Formula  Space group  Theory  Energy relative to the Ia-3 structure [meV/atom]
In2O3  Pnma  DFT-r2SCAN  223.8